First-principles data

Within r2SCAN ΔSCF on HSE06 geometries, an Al atom (bonded to 4 O at 1.74 to 1.82 Å; 4.7 Å from the defect's centre; 1.9 Å into the amorphous Al2O3 from the interface) at interstitial H (charge +1; 1.9 Å into the amorphous SiO2 from the interface) in a stack of amorphous Al2O3 on amorphous SiO2 (remark: atoms' shifts narrowly missed their lab check; one small model of the interface; the frozen core made Al's shifts 12% off in test molecules) is found to have an Al 2p binding energy shift with respect to the same atom without the defect of 0.34 eV.

Within r2SCAN ΔSCF, an O monovacancy neighboring a C-for-O substitution in alpha-alumina (space group R-3c) (charge 0, atom: Al with 4 O at 1.80 to 2.15 Å and 1 C at 1.87 Å, 1.9 Å from the defect) (remark: such values missed their lab check, which had only other elements) is found to have an Al 2p core-level binding energy shift from the defect-free crystal of -1.39 eV, an initial-state Al 2p binding-energy shift with respect to the pristine crystal of -1.12 eV and a core-hole screening component of the aluminum 2p XPS chemical shift vs. the defect-free crystal of -0.27 eV.

An Al atom (bonded to 3 N at 1.88 to 1.91 Å; 1.9 Å from the defect's centre; 6.0 Å into the Al0.25Ga0.75N from the interface at the Ga face (0001) of Al0.25Ga0.75N) at an N vacancy (charge 0; spin moment 1 μB; 6.1 Å into the Al0.25Ga0.75N from the interface at the N face (000-1) of Al0.25Ga0.75N) in a stack of Al2O3 layer on the (0001) surface of Al0.25Ga0.75N was studied in r2SCAN ΔSCF on HSE06 geometries (remark: atoms' shifts narrowly missed their lab check; one small model of the interface; the glass has partly ordered; the mean of any spin-split line; includes a move of the unpaired electrons, which photoemission may not show; the frozen core made Al's shifts 12% off in test molecules), where its Al 2p binding energy shift with respect to the same atom without the defect equals 0.14 eV.

Within PBEsol ΔSCF on r2SCAN geometries, an Os-for-Al substitution in wurtzite aluminum nitride (charge +1, atom: Al with 4 N at 1.88 to 1.99 Å, 4.7 Å from the defect) (remark: such values missed their lab check, which had only other elements) is found to have an Al 2p core-level binding energy shift from the defect-free crystal of 0.65 eV.